Compound & Theory & Activation barrier from the adsorbed reactant [eV] \\
\hline
cyclo[C(C(CH$_2$)(CH$_3$))CHCHC(CH$_3$)(O)CHCH](ads) → cyclo[C(C(CH)(CH$_3$))CHCHC(CH$_3$)(O)CHCH](ads) + H(ads) on Ru(10-11) & RPBE//rev-vdW-DF2 & 0.75 \\